First-principles data

HfCu6Sb (space group P4/mmm) was studied in N12, where its average volume per atom equals 14.1 Å3/atom. La8Pt2Se2TeS3 (space group No. 12) was studied in GGA-PBEsol, where its average volume per atom equals 26.8 Å3/atom. Within r²SCAN, the strontium titanium ruthenium oxide Sr4TiRuO8 (space group No. 65) is found to have an average volume per atom of 13.8 Å3/atom. LaYAl2O6 (space group Imm2) was studied in GGA-PBEsol, where its average volume per atom equals 10.5 Å3/atom.